Calculated properties

AgAsSe2 [P4mm] | DFT (r2SCAN) (remark: has imaginary modes) | most imaginary phonon frequency: -114 cm-1
Ba6Hf5S16 [I4/mmm], hole transport | r2SCAN+SOC (remark: The undoped crystal's own electrons and holes change the coefficient by 10 μV/K or more up to 10¹⁹ per cm³ at 900 K, and the second set's often at heavier doping and lower temperature too. Those values, of which some even have their sign reversed, hang on the gap, and on giving electrons and holes the same relaxation time. r2SCAN usually makes a gap too narrow. HSE06 gives these bands a gap of 1.32 eV) | Seebeck coefficient at 300 K (doping 1e+18 per cm³): 625 μV/K | Seebeck coefficient at 300 K (doping 1e+19 per cm³): 429 μV/K | Seebeck coefficient at 300 K (doping 1e+20 per cm³): 247 μV/K | Seebeck coefficient at 300 K (doping 1e+21 per cm³): 74 μV/K
PdAu2F8 [P2_1/c] | DFT (r2SCAN) | rms displacement along one axis at 0 K (Pd): 0.039 Å | rms displacement along one axis at 0 K (Au): 0.035 Å | rms displacement along one axis at 0 K (F): 0.067 Å
TaMoO4 [I4_1md] | r2SCAN+U and HSE06 | highest polar longitudinal frequency: 819 cm-1
LaCu4P3 [P4/nmm] | DFT (r2SCAN) | nearest neighbours (P–P): 2.28 Å | nearest neighbours (Cu–P): 2.38 Å | nearest neighbours (La–P): 3.05 Å
defect chalcopyrite CdGa2Se4 [I-4] | r2SCAN and r2SCAN+rVV10 (remark: signs depend on the cell's orientation) | ions' part of the Pockels coefficient (r41): 0.81 pm/V | ions' part of the Pockels coefficient (r63): 0.09 pm/V | ions' part of the Pockels coefficient (r13): 0.05 pm/V | ions' part of the Pockels coefficient (r51): -0.01 pm/V
MnTa2S6 [C2/m], at 600 K | r2SCAN+rVV10 | lattice thermal conductivity within one 100 nm grain (a): 0.71 W/(m K) | lattice thermal conductivity within one 100 nm grain (b): 9.3 W/(m K) | lattice thermal conductivity within one 100 nm grain (c): 2.8 W/(m K)
BaLa4Si3O13 [P6_3] | DFT (r2SCAN) | refractive indices for light polarised (across c): 1.888 | refractive indices for light polarised (along c): 1.861
Ca2Al2O5 [Fmmm], hole transport | HSE06+SOC | Seebeck coefficient at 600 K (doping 1e+18 per cm³): 646 μV/K | Seebeck coefficient at 600 K (doping 1e+19 per cm³): 447 μV/K | Seebeck coefficient at 600 K (doping 1e+20 per cm³): 249 μV/K | Seebeck coefficient at 600 K (doping 1e+21 per cm³): 70 μV/K
MgGe2O5 [P-1] | DFT (r2SCAN) | mean linear thermal expansion (1000 K): 10.4 ppm/K
ZnIn2Se2S2 [P1] | r2SCAN+SOC | undoped conductivity over relaxation time (best conducting, 900 K): 0.00020 ×10¹⁸ per Ω m s | undoped conductivity over relaxation time (second, 900 K): 0.00016 ×10¹⁸ per Ω m s | undoped conductivity over relaxation time (third, 900 K): 0.00013 ×10¹⁸ per Ω m s
ThPd2Si2 [I4/mmm] | DFT (r2SCAN) | highest phonon frequency: 411 cm-1 | mean phonon frequency: 179 cm-1 | Debye temperature of the mean phonon frequency: 344 K | widest phonon gap: 82 cm-1 | zero point energy: 33.3 meV/atom | isochoric specific heat at 298 K: 0.230 J/(g K)